| compound | space group | case | functional | remark | result |
|---|---|---|---|---|---|
| KCu₂BiCl₆ | R3̄ | - | r²SCAN | - | average electronic part of the relative permittivity 3.568; direction-averaged n(0) 1.889; ne − no -0.325 |
| SrNiTeO₆ | P312 | +2.4% (0001) biaxial strain | PBEsol | doubtful | average electronic part of the relative permittivity 5.715; direction-averaged n(0) 2.390 |
| BaPb₃O₄ | I4mm | uniaxial strain ∥ [100]: +1.5% | LDA | - | average electronic part of the relative permittivity 5.987; direction-averaged n(0) 2.447 |
| Li₂Ba₂ZrS₅ | C2/m | +0.5% (001) biaxial strain | PBEsol | doubtful | average electronic part of the relative permittivity 6.234; direction-averaged n(0) 2.497 |
| BeZnCd₂S₂Se₂ | Pm | - | r²SCAN | - | average electronic part of the relative permittivity 5.772; direction-averaged n(0) 2.402 |
| KScSe2 | R-3m | - | r²SCAN | - | average electronic part of the relative permittivity 5.775; direction-averaged n(0) 2.403 |
| CsRb₄AgO₂Te | P4/mmm | - | PBEsol | - | average electronic part of the relative permittivity 3.605; direction-averaged n(0) 1.899 |
| Mg2AgAlS4 | I-42m | - | PBEsol | - | average electronic part of the relative permittivity 5.026; direction-averaged n(0) 2.242; ne − no -0.070 |